First-principles data

Compound  Case  Method  Remark  Stacking energy (enthalpy) referenced to AbC AcB [meV per unit cell]  d_int (distance between the layers' facing atomic planes) [Å]  Potential step (top vacuum minus bottom vacuum) [mV]
antiparallel bilayer of PtSe2 with its upper layer shifted 5/12 of the cell's long diagonal from AbC CbA stacking  under a vertical pressure of 1 GPa, sites lettered from the bottom, anions in capitals, AbC AcB is at 1/3  r²SCAN+rVV10  not checked against measurements  20.16  2.901  64.7